With r2SCAN+rVV10, we obtain for amorphous Hf50La39Si11 oxynitride with 47% N (remark: a learned potential made the glass) a harmonic phonon specific heat at 100 K of 0.133 kJ/(kg K), a harmonic phonon specific heat at 150 K of 0.187 kJ/(kg K), a harmonic phonon specific heat at 200 K of 0.228 kJ/(kg K), a harmonic phonon specific heat at 250 K of 0.259 kJ/(kg K), a harmonic phonon specific heat at 300 K of 0.281 kJ/(kg K) and a harmonic phonon specific heat at 400 K of 0.310 kJ/(kg K).

Calculations on amorphous Nb–Ti–Pb–O (20.9 at.% Nb, 6.2 at.% Ti, 4.1 at.% Pb and 68.8 at.% O) with r2SCAN+rVV10 (remark: a learned potential made the glass) yield a harmonic phonon specific heat at 500 K of 0.528 kJ/(kg K) and a harmonic phonon specific heat at 600 K of 0.546 kJ/(kg K).

Calculations on Co74B20P6 amorphous alloy with r²SCAN (remark: a learned potential made the glass) yield a harmonic phonon specific heat at 100 K of 0.226 kJ/(kg K), a harmonic phonon specific heat at 150 K of 0.324 kJ/(kg K), a harmonic phonon specific heat at 200 K of 0.384 kJ/(kg K), a harmonic phonon specific heat at 250 K of 0.422 kJ/(kg K), a harmonic phonon specific heat at 300 K of 0.448 kJ/(kg K) and a harmonic phonon specific heat at 400 K of 0.477 kJ/(kg K).

With r2SCAN+rVV10, we obtain for amorphous Sn–Al–O (24.9 at.% Sn, 10.2 at.% Al and 65 at.% O) (remark: a learned potential made the glass) a harmonic phonon specific heat at 100 K of 0.159 kJ/(kg K), a harmonic phonon specific heat at 150 K of 0.249 kJ/(kg K), a harmonic phonon specific heat at 200 K of 0.323 kJ/(kg K), a harmonic phonon specific heat at 250 K of 0.380 kJ/(kg K), a harmonic phonon specific heat at 300 K of 0.423 kJ/(kg K) and a harmonic phonon specific heat at 400 K of 0.479 kJ/(kg K).

Calculations on amorphous Zn69In31 oxide with r2SCAN+rVV10 (remark: a learned potential made the glass) yield a harmonic phonon specific heat at 100 K of 0.207 kJ/(kg K), a harmonic phonon specific heat at 150 K of 0.294 kJ/(kg K), a harmonic phonon specific heat at 200 K of 0.359 kJ/(kg K), a harmonic phonon specific heat at 250 K of 0.405 kJ/(kg K), a harmonic phonon specific heat at 300 K of 0.438 kJ/(kg K) and a harmonic phonon specific heat at 400 K of 0.477 kJ/(kg K).

Calculations on amorphous Sn–Hf–Si–W–O (17.5 at.% Sn, 8.4 at.% Hf, 3.9 at.% Si, 2.6 at.% W and 67.5 at.% O) with r2SCAN+rVV10 (remark: a learned potential made the glass) yield a harmonic phonon specific heat at 500 K of 0.416 kJ/(kg K) and a harmonic phonon specific heat at 600 K of 0.432 kJ/(kg K).

With r2SCAN+rVV10, we obtain for amorphous SiTe (atomic ratio Si:Te = 47:53) (remark: a learned potential made the glass) a harmonic phonon specific heat at 500 K of 0.296 kJ/(kg K) and a harmonic phonon specific heat at 600 K of 0.300 kJ/(kg K).

Calculations on amorphous Ta–La–Hf–O (25.6 at.% Ta, 2.1 at.% La, 1.8 at.% Hf and 70.6 at.% O) with r2SCAN+rVV10 (remark: a learned potential made the glass) yield a harmonic phonon specific heat at 500 K of 0.345 kJ/(kg K) and a harmonic phonon specific heat at 600 K of 0.358 kJ/(kg K).

Calculations on amorphous Ga–In–Zn–Al–O (27.3 at.% Ga, 7.3 at.% In, 3.7 at.% Zn, 2.4 at.% Al and 59.3 at.% O) with r2SCAN+rVV10 (remark: a learned potential made the glass) yield a harmonic phonon specific heat at 100 K of 0.196 kJ/(kg K), a harmonic phonon specific heat at 150 K of 0.292 kJ/(kg K), a harmonic phonon specific heat at 200 K of 0.367 kJ/(kg K), a harmonic phonon specific heat at 250 K of 0.424 kJ/(kg K), a harmonic phonon specific heat at 300 K of 0.467 kJ/(kg K) and a harmonic phonon specific heat at 400 K of 0.522 kJ/(kg K).

Calculations on amorphous ZrTiB (atomic ratio Zr:Ti:B = 59:16:25) with r²SCAN (remark: a learned potential made the glass) yield a harmonic phonon specific heat at 500 K of 0.368 kJ/(kg K) and a harmonic phonon specific heat at 600 K of 0.374 kJ/(kg K).

Calculations on amorphous Al–La–Nb–O (23.3 at.% Al, 10.3 at.% La, 4.6 at.% Nb and 61.8 at.% O) with r2SCAN+rVV10 (remark: a learned potential made the glass) yield a harmonic phonon specific heat at 500 K of 0.620 kJ/(kg K) and a harmonic phonon specific heat at 600 K of 0.646 kJ/(kg K).

Calculations on amorphous GeSe (atomic ratio Ge:Se = 24:76) with r2SCAN+rVV10 (remark: a learned potential made the glass) yield a harmonic phonon specific heat at 500 K of 0.315 kJ/(kg K) and a harmonic phonon specific heat at 600 K of 0.317 kJ/(kg K).

With r2SCAN+rVV10, we obtain for amorphous SiN0.111 (ρ = 2.432 g/cm³) (remark: a learned potential made the glass) a harmonic phonon specific heat at 100 K of 0.284 kJ/(kg K), a harmonic phonon specific heat at 150 K of 0.451 kJ/(kg K), a harmonic phonon specific heat at 200 K of 0.576 kJ/(kg K), a harmonic phonon specific heat at 250 K of 0.664 kJ/(kg K), a harmonic phonon specific heat at 300 K of 0.725 kJ/(kg K) and a harmonic phonon specific heat at 400 K of 0.802 kJ/(kg K).

With r2SCAN+rVV10, we obtain for amorphous Zn–Si–O (32.7 at.% Zn, 11.5 at.% Si and 55.8 at.% O) (remark: a learned potential made the glass) a harmonic phonon specific heat at 100 K of 0.249 kJ/(kg K), a harmonic phonon specific heat at 150 K of 0.353 kJ/(kg K), a harmonic phonon specific heat at 200 K of 0.434 kJ/(kg K), a harmonic phonon specific heat at 250 K of 0.495 kJ/(kg K), a harmonic phonon specific heat at 300 K of 0.543 kJ/(kg K) and a harmonic phonon specific heat at 400 K of 0.607 kJ/(kg K).

Calculations on amorphous In–Al–Sn–Ga–O (28.7 at.% In, 5.1 at.% Al, 3.1 at.% Sn, 2.4 at.% Ga and 60.6 at.% O) with r2SCAN+rVV10 (remark: a learned potential made the glass) yield a harmonic phonon specific heat at 100 K of 0.169 kJ/(kg K), a harmonic phonon specific heat at 150 K of 0.248 kJ/(kg K), a harmonic phonon specific heat at 200 K of 0.309 kJ/(kg K), a harmonic phonon specific heat at 250 K of 0.355 kJ/(kg K), a harmonic phonon specific heat at 300 K of 0.388 kJ/(kg K) and a harmonic phonon specific heat at 400 K of 0.429 kJ/(kg K).

With r2SCAN+rVV10, we obtain for amorphous Si–B–O (28.8 at.% Si, 5.5 at.% B and 65.8 at.% O) (remark: a learned potential made the glass) a harmonic phonon specific heat at 100 K of 0.270 kJ/(kg K), a harmonic phonon specific heat at 150 K of 0.419 kJ/(kg K), a harmonic phonon specific heat at 200 K of 0.546 kJ/(kg K), a harmonic phonon specific heat at 250 K of 0.655 kJ/(kg K), a harmonic phonon specific heat at 300 K of 0.749 kJ/(kg K) and a harmonic phonon specific heat at 400 K of 0.895 kJ/(kg K).

Calculations on amorphous Zr35Ta28Nb27Ge10 oxide with r2SCAN+rVV10 (remark: a learned potential made the glass) yield a harmonic phonon specific heat at 500 K of 0.476 kJ/(kg K) and a harmonic phonon specific heat at 600 K of 0.493 kJ/(kg K).

With r2SCAN+rVV10, we obtain for amorphous Al–P–O (29.6 at.% Al, 7.4 at.% P and 63 at.% O) (remark: a learned potential made the glass) a harmonic phonon specific heat at 500 K of 0.993 kJ/(kg K) and a harmonic phonon specific heat at 600 K of 1.05 kJ/(kg K).

Calculations on amorphous GeSbTe (atomic ratio Ge:Sb:Te = 28:9:63) with r2SCAN+rVV10 (remark: a learned potential made the glass) yield a harmonic phonon specific heat at 100 K of 0.180 kJ/(kg K), a harmonic phonon specific heat at 150 K of 0.201 kJ/(kg K), a harmonic phonon specific heat at 200 K of 0.210 kJ/(kg K), a harmonic phonon specific heat at 250 K of 0.215 kJ/(kg K), a harmonic phonon specific heat at 300 K of 0.217 kJ/(kg K) and a harmonic phonon specific heat at 400 K of 0.220 kJ/(kg K).

With r²SCAN, we obtain for amorphous FeB (atomic ratio Fe:B = 86:14) (remark: a learned potential made the glass) a harmonic phonon specific heat at 500 K of 0.479 kJ/(kg K) and a harmonic phonon specific heat at 600 K of 0.486 kJ/(kg K).

With r2SCAN+rVV10, we obtain for amorphous In59Hf30Sn11 oxide (remark: a learned potential made the glass) a harmonic phonon specific heat at 500 K of 0.378 kJ/(kg K) and a harmonic phonon specific heat at 600 K of 0.389 kJ/(kg K).

Calculations on amorphous Ga17Ge14Se57Te12 with r2SCAN+rVV10 (remark: a learned potential made the glass) yield a harmonic phonon specific heat at 100 K of 0.210 kJ/(kg K), a harmonic phonon specific heat at 150 K of 0.251 kJ/(kg K), a harmonic phonon specific heat at 200 K of 0.270 kJ/(kg K), a harmonic phonon specific heat at 250 K of 0.281 kJ/(kg K), a harmonic phonon specific heat at 300 K of 0.287 kJ/(kg K) and a harmonic phonon specific heat at 400 K of 0.294 kJ/(kg K).

Calculations on amorphous Fe75.8B22Nb2Ag0.2 with r²SCAN (remark: a learned potential made the glass) yield a harmonic phonon specific heat at 100 K of 0.225 kJ/(kg K), a harmonic phonon specific heat at 150 K of 0.327 kJ/(kg K), a harmonic phonon specific heat at 200 K of 0.389 kJ/(kg K), a harmonic phonon specific heat at 250 K of 0.429 kJ/(kg K), a harmonic phonon specific heat at 300 K of 0.455 kJ/(kg K) and a harmonic phonon specific heat at 400 K of 0.486 kJ/(kg K).

Calculations on amorphous Ta–Al–O (25.1 at.% Ta, 4.8 at.% Al and 70.1 at.% O) with r2SCAN+rVV10 (remark: a learned potential made the glass) yield a harmonic phonon specific heat at 100 K of 0.132 kJ/(kg K), a harmonic phonon specific heat at 150 K of 0.195 kJ/(kg K), a harmonic phonon specific heat at 200 K of 0.245 kJ/(kg K), a harmonic phonon specific heat at 250 K of 0.283 kJ/(kg K), a harmonic phonon specific heat at 300 K of 0.312 kJ/(kg K) and a harmonic phonon specific heat at 400 K of 0.351 kJ/(kg K).

With r2SCAN+rVV10, we obtain for amorphous Al–Si–Ba–O–N (17.1 at.% Al, 13.4 at.% Si, 11.3 at.% Ba, 47.1 at.% O and 11.1 at.% N) (remark: a learned potential made the glass) a harmonic phonon specific heat at 100 K of 0.206 kJ/(kg K), a harmonic phonon specific heat at 150 K of 0.303 kJ/(kg K), a harmonic phonon specific heat at 200 K of 0.385 kJ/(kg K), a harmonic phonon specific heat at 250 K of 0.452 kJ/(kg K), a harmonic phonon specific heat at 300 K of 0.506 kJ/(kg K) and a harmonic phonon specific heat at 400 K of 0.584 kJ/(kg K).

With r2SCAN+rVV10, we obtain for amorphous Zr–Ti–O (30 at.% Zr, 3.3 at.% Ti and 66.7 at.% O) (remark: a learned potential made the glass) a harmonic phonon specific heat at 500 K of 0.562 kJ/(kg K) and a harmonic phonon specific heat at 600 K of 0.581 kJ/(kg K).

Calculations on amorphous GaGeSe (atomic ratio Ga:Ge:Se = 5:10:85) with r2SCAN+rVV10 (remark: a learned potential made the glass) yield a harmonic phonon specific heat at 500 K of 0.314 kJ/(kg K) and a harmonic phonon specific heat at 600 K of 0.316 kJ/(kg K).

Calculations on amorphous Nb–Ta–O (20.6 at.% Nb, 8 at.% Ta and 71.4 at.% O) with r2SCAN+rVV10 (remark: a learned potential made the glass; the cells have voids) yield a harmonic phonon specific heat at 500 K of 0.487 kJ/(kg K) and a harmonic phonon specific heat at 600 K of 0.505 kJ/(kg K).

With r2SCAN+rVV10, we obtain for amorphous Ge41Te59 (remark: a learned potential made the glass) a harmonic phonon specific heat at 500 K of 0.235 kJ/(kg K) and a harmonic phonon specific heat at 600 K of 0.236 kJ/(kg K).

Calculations on amorphous SiO (atomic ratio Si:O = 91:9, ρ = 2.122 g/cm³) with r2SCAN+rVV10 (remark: a learned potential made the glass) yield a harmonic phonon specific heat at 100 K of 0.309 kJ/(kg K), a harmonic phonon specific heat at 150 K of 0.480 kJ/(kg K), a harmonic phonon specific heat at 200 K of 0.601 kJ/(kg K), a harmonic phonon specific heat at 250 K of 0.683 kJ/(kg K), a harmonic phonon specific heat at 300 K of 0.739 kJ/(kg K) and a harmonic phonon specific heat at 400 K of 0.807 kJ/(kg K).

With r²SCAN, we obtain for amorphous Fe45Al20Co20B15 (remark: a learned potential made the glass) a harmonic phonon specific heat at 100 K of 0.242 kJ/(kg K), a harmonic phonon specific heat at 150 K of 0.352 kJ/(kg K), a harmonic phonon specific heat at 200 K of 0.419 kJ/(kg K), a harmonic phonon specific heat at 250 K of 0.460 kJ/(kg K), a harmonic phonon specific heat at 300 K of 0.487 kJ/(kg K) and a harmonic phonon specific heat at 400 K of 0.519 kJ/(kg K).

With r2SCAN+rVV10, we obtain for amorphous Ge–Zr–Nb–Si–O (14.2 at.% Ge, 10 at.% Zr, 5.8 at.% Nb, 2.3 at.% Si and 67.6 at.% O) (remark: a learned potential made the glass) a harmonic phonon specific heat at 100 K of 0.201 kJ/(kg K), a harmonic phonon specific heat at 150 K of 0.303 kJ/(kg K), a harmonic phonon specific heat at 200 K of 0.383 kJ/(kg K), a harmonic phonon specific heat at 250 K of 0.444 kJ/(kg K), a harmonic phonon specific heat at 300 K of 0.491 kJ/(kg K) and a harmonic phonon specific heat at 400 K of 0.555 kJ/(kg K).